Simulation summary

HfPdAuAl (F-43m, #216) | PBEsol | elastic constant C44 25.30 GPa | Poisson's ratio (Hill average) 0.456 | longitudinal speed of sound in a polycrystal 3.845 km/s | transverse speed of sound in a polycrystal 1.096 km/s | elastic Debye temperature 145.4 K
AuRhS2 (P6_3/mmc, #194) | SevenNet-0 (machine-learned potential) | elastic constant C44 9.62 GPa | Poisson's ratio (Hill average) 0.413 | longitudinal speed of sound in a polycrystal 3.910 km/s | transverse speed of sound in a polycrystal 1.508 km/s | elastic Debye temperature 186.7 K
Sr5CaHg4 (P4/mmm) | PET-OMat-S (machine-learned potential) | elastic constant C44 14.47 GPa | Poisson's ratio (Hill average) 0.236 | longitudinal speed of sound in a polycrystal 2.613 km/s | transverse speed of sound in a polycrystal 1.536 km/s | elastic Debye temperature 154.1 K
YPdSb2 (P4/nmm, #129) | SevenNet-l3i5 (machine-learned potential) | elastic constant C44 22.83 GPa | highest zone-centre vibration of the computed cell 164.3 cm⁻¹ | Poisson's ratio (Hill average) 0.360 | longitudinal speed of sound in a polycrystal 3.641 km/s | transverse speed of sound in a polycrystal 1.703 km/s | elastic Debye temperature 198.4 K
HgZnTe2 (P63mc) | Stillinger-Weber (force field) | elastic constant C44 13.70 GPa | Poisson's ratio (Hill average) 0.341 | longitudinal speed of sound in a polycrystal 3.179 km/s | transverse speed of sound in a polycrystal 1.562 km/s | elastic Debye temperature 166.4 K
WRu3NiSi5 (P4mm, #99) | MACE-MPA-0 (machine-learned potential) | elastic constant C44 65.73 GPa | Poisson's ratio (Hill average) 0.371 | longitudinal speed of sound in a polycrystal 6.315 km/s | transverse speed of sound in a polycrystal 2.856 km/s | elastic Debye temperature 411.9 K
Y4FeNi3 (I4/mmm, #139) | SevenNet-l3i5 (machine-learned potential) | elastic constant C44 9.01 GPa | Poisson's ratio (Hill average) 0.404 | longitudinal speed of sound in a polycrystal 3.967 km/s | transverse speed of sound in a polycrystal 1.594 km/s | elastic Debye temperature 199.9 K
MgZrZn (P4/nmm, #129) | PET-MAD-S 1.6 (machine-learned potential) (remark: doubtful: it relaxed to a cell whose proportions differ from the given one's by over 8%) | elastic constant C44 57.70 GPa | Poisson's ratio (Hill average) 0.284 | longitudinal speed of sound in a polycrystal 4.589 km/s | transverse speed of sound in a polycrystal 2.520 km/s | elastic Debye temperature 309.9 K
HfZrSnO6 (P3m1) | MACE-MPA-0 (machine-learned potential) | elastic constant C44 167.1 GPa | Poisson's ratio (Hill average) 0.328 | longitudinal speed of sound in a polycrystal 6.777 km/s | transverse speed of sound in a polycrystal 3.431 km/s | elastic Debye temperature 512.4 K
oxovanadium(V) phosphate (VPO5) (P4/nmm, #129), initial structure: P4/n | PET-OMAD-S (machine-learned potential) | elastic constant C44 13.79 GPa | energy relative to the P4/nmm structure 0.00 meV/atom | Poisson's ratio (Hill average) 0.242 | longitudinal speed of sound in a polycrystal 5.371 km/s | transverse speed of sound in a polycrystal 3.134 km/s | elastic Debye temperature 452.7 K
MgScRhPt (F-43m) | HSE06 | elastic constant C44 74.56 GPa | Poisson's ratio (Hill average) 0.363 | longitudinal speed of sound in a polycrystal 4.574 km/s | transverse speed of sound in a polycrystal 2.121 km/s | elastic Debye temperature 282.6 K
Ta3TiW2C3 (P3m1) | r2SCAN (remark: doubtful: the cell is unstable against strain in DFT) | elastic constant C44 76.70 GPa | Poisson's ratio (Hill average) 0.311 | longitudinal speed of sound in a polycrystal 5.530 km/s | transverse speed of sound in a polycrystal 2.894 km/s | elastic Debye temperature 408.3 K